Calculated properties

interstitial H near the interface of monoclinic HfO2(001) on amorphous SiO2, 0.9 Å into the amorphous SiO2 from interface 1, bonded to 1 O at charge +1, bonded to 1 Si at charge -1
functional: r2SCAN
remark: one site in one model; the same calculation in HSE06 missed its lab check
defect level (+1/-1) measured from the valence band edge of monoclinic HfO₂: 3.48 eV